According to DD-r2SCAN, an arsenic substitutional on oxygen in sapphire (Al2O3) (net spin 0 μB at charge +1 and 1 μB at charge 0) (remark: a lower electronic state was found; such values missed their lab check) has a vertical emission energy for radiative capture of an electron by the defect in charge state +1 of 2.63 eV, a vertical electron photoionization energy of the defect in charge state 0 of 7.18 eV, a vertical PL energy, valence band hole captured by the defect at q = 0 of 2.97 eV and a Franck-Condon photoionization energy for hole release from charge +1 of 7.52 eV.
According to DD-r2SCAN, Ni on Zr's site in monoclinic ZrO2 (P21/c) (net spin 1 μB at charge -1 and 2 μB at charge -2) (remark: the host also self-traps holes; such values missed their lab check) has a vertical PL energy, valence band hole captured by the defect at q = -2 of 0.57 eV and a Franck-Condon photoionization energy for hole release from charge -1 of 2.81 eV.
According to HISS, a carbon substitutional on oxygen in HfZrO4 (Pc, monoclinic) (on the O site with 2 Hf + 2 Zr neighbours at a mean 2.19 Å, net spin 1 μB at charge -1 and 0 μB at charge -2) (remark: one charge is never the lowest (negative U); the host also self-traps holes; such values missed their lab check) has a vertical PL energy, valence band hole captured by the defect at q = -2 of 2.54 eV and a Franck-Condon photoionization energy for hole release from charge -1 of 4.75 eV.
According to HISS, a gallium substitutional on germanium in rutile GeO2 (P4_2/mnm, tetragonal) (net spin 1 μB at charge 0 and 0 μB at charge -1) (remark: such values missed their lab check) has a vertical emission energy for radiative capture of an electron by the defect in charge state 0 of 2.61 eV and a Franck-Condon photoionization energy for hole release from charge 0 of 2.43 eV.
At the HISS level, As on Si's site next to interstitial Si in diamond cubic Si (Fd-3m) (net spin 1 μB at charge 0 and 0 μB at charge -1) (remark: it has rearranged away from the named sites; such values missed their lab check) shows a vertical emission energy for radiative capture of an electron by the defect in charge state 0 of 0.27 eV, a vertical electron photoionization energy of the defect in charge state -1 of 0.55 eV, a vertical PL energy, valence band hole captured by the defect at q = -1 of 0.86 eV and a Franck-Condon photoionization energy for hole release from charge 0 of 1.15 eV.
At the HISS level, a carbon substitutional on oxygen in o-HfO2 (Pca2_1, orthorhombic) (on the O site with 4 Hf neighbours at a mean 2.18 Å, net spin 1 μB at charge -1 and 0 μB at charge -2) (remark: such values missed their lab check) shows a vertical emission energy for radiative capture of an electron by the defect in charge state -1 of 2.00 eV, a vertical electron photoionization energy of the defect in charge state -2 of 4.28 eV, a vertical PL energy, valence band hole captured by the defect at q = -2 of 2.69 eV and a Franck-Condon photoionization energy for hole release from charge -1 of 4.97 eV.
At the DD-r2SCAN level, a nitrogen substitutional on oxygen in cubic Y2O3 (net spin 2 μB at charge +3 and 1 μB at charge +2) (remark: it has rearranged away from the named sites; one charge is never the lowest (negative U); such values missed their lab check) shows a vertical emission energy for radiative capture of an electron by the defect in charge state +3 of 3.54 eV and a vertical electron photoionization energy of the defect in charge state +2 of 6.33 eV.
According to DFT-r2SCAN, a manganese substitutional on boron in c-BN (net spin 3 μB at charge +1 and 4 μB at charge 0, in a metastable form at charge +1) (remark: a lower electronic state was found; such energies were too low in their lab check) has a vertical emission energy for radiative capture of an electron by the defect in charge state +1 of 3.00 eV, a vertical electron photoionization energy of the defect in charge state 0 of 4.09 eV, a vertical PL energy, valence band hole captured by the defect at q = 0 of 0.91 eV and a Franck-Condon photoionization energy for hole release from charge +1 of 1.99 eV.
According to HISS, a defect pair of a zirconium substitutional on silicon and a sulfur substitutional on oxygen in α-quartz SiO2 (net spin 1 μB at charge +3 and 0 μB at charge +2, in a metastable form at charge +3) (remark: it has rearranged away from the named sites; an unsure charge correction; such values missed their lab check) has a vertical emission energy for radiative capture of an electron by the defect in charge state +3 of 7.04 eV and a Franck-Condon photoionization energy for hole release from charge +3 of 1.94 eV.
According to DFT-r2SCAN, a defect pair of the carbon vacancy and a fluorine substitutional on carbon in 4H-SiC (on the quasi-cubic site of C and the quasi-cubic site of C, net spin 1 μB at charge 0 and 0 μB at charge -1) (remark: such energies were too low in their lab check) has a vertical emission energy for radiative capture of an electron by the defect in charge state 0 of 0.21 eV, a vertical electron photoionization energy of the defect in charge state -1 of 1.39 eV, a vertical PL energy, valence band hole captured by the defect at q = -1 of 1.21 eV and a Franck-Condon photoionization energy for hole release from charge 0 of 2.40 eV.
At the HISS level, a defect pair of a titanium substitutional on silicon and a carbon substitutional on silicon in β-Si3N4 (net spin 1 μB at charge +1 and 0 μB at charge 0, in a metastable form at charge 0) (remark: such values missed their lab check) shows a vertical emission energy for radiative capture of an electron by the defect in charge state +1 of 3.91 eV, a vertical electron photoionization energy of the defect in charge state 0 of 5.94 eV, a vertical PL energy, valence band hole captured by the defect at q = 0 of 0.69 eV and a Franck-Condon photoionization energy for hole release from charge +1 of 2.72 eV.
According to DFT-HSE06, a cobalt substitutional on lanthanum in hexagonal La2O3 (net spin 5 μB at charge +3 and 6 μB at charge +2) (remark: the same atoms are lower as another defect; may be a broken-symmetry spin state; the spin is unsure; such energies were too low in their lab check) has a vertical emission energy for radiative capture of an electron by the defect in charge state +3 of 3.57 eV.